First-principles data

Formula, Symmetry, Case, Theory, Remark, Result
BaMn4FeGaAs2, P4/mmm, -, DFT-r2SCAN, -, modulus of rigidity 40 GPa; elastic modulus (E) 101 GPa
Rb3Al2AsSe3, Pnma, (1 0 1) facet, "HSE06, as a correction to r2SCAN+rVV10", -, ionization energy (HSE06) 3.39 eV; electron affinity χ calculated with HSE06 0.82 eV
Pt6ZnAl, P4/mmm, (1 1 3) facet, DFT-r2SCAN, -, vacuum work function 5.1 eV
ZnTa2O6, P-3, (0001) surface, DFT-r2SCAN, may be polar, surface energy σ 1.6 J m⁻²
Mn3Al4Cr2O12, I41/amd, -, DFT-r2SCAN, -, net spin moment 0.0 μB/atom
YCo2Ga, Pmma, -, DFT-r2SCAN, the magnetic order is undecided, maximum on-site magnetic moment 1.90 Bohr magnetons; μ_0M_s 0.00 T; absolute value of the spin polarization at EF 0.00 %; FM stabilisation energy against the most favourable competing order -1 meV per magnetic atom
Sc2WC2Br, P63/mmc, -, DFT-r2SCAN, -, volumetric mass density 7.38 g/cm³; cohesion energy 6.24 eV per atom; density of states at the Fermi energy 0.269 per eV per atom
LiC6, P6/mmm, -, DFT-r2SCAN, -, modulus of rigidity 126 GPa; elastic modulus (E) 300 GPa
PbCd3Ti4O12, R-3, -, DFT-r2SCAN, -, calculated band gap Eg 3.2 eV
Zn4Se3S, R3m, -, DFT-r2SCAN, -, volumetric mass density 5.02 g/cm³; E_compound − E_competing phases 9 meV per atom; cohesion energy 2.93 eV per atom
Si2SeS3, I41/acd, -, DFT-HSE06, -, calculated lowest direct bandgap 3.52 eV; calculated E_gap with SO coupling 3.49 eV
WSi2O6, C2/c, -, r2SCAN+U, -, net spin moment 0.0 μB/atom